{"formula": "91TiO2·9ZrO2 glass", "xc": "r²SCAN", "remark": "a learned potential made the glass", "static dielectric constant": 31.1}
{"formula": "amorphous Ge18S82", "xc": "r²SCAN", "remark": "a learned potential made the glass", "static dielectric constant": 5.46}
{"formula": "39.7La2O3·19Ta2O5·33.3HfO2·7.9ZrO2 glass", "xc": "r²SCAN", "remark": "a learned potential made the glass", "static dielectric constant": 21.0}
{"formula": "54.1TiO2·37.8ZrO2·8.1Ta2O5 glass", "xc": "r²SCAN", "remark": "a learned potential made the glass", "static dielectric constant": 27.1}
{"formula": "amorphous Ta55Hf27Al18 oxide", "xc": "r²SCAN", "remark": "a learned potential made the glass", "static dielectric constant": 15.9}
{"formula": "73.3Al2O3·17.1La2O3·9.5SiO2 glass", "xc": "r²SCAN", "remark": "a learned potential made the glass", "static dielectric constant": 10.7}
{"formula": "Ag10Ge23Te37S30 glass", "xc": "r²SCAN", "remark": "a learned potential made the glass", "static dielectric constant": 19.3}
{"formula": "67.5SiO2·21.9Li2O·10.6B2O3 glass", "xc": "r²SCAN", "remark": "a learned potential made the glass", "static dielectric constant": 5.13}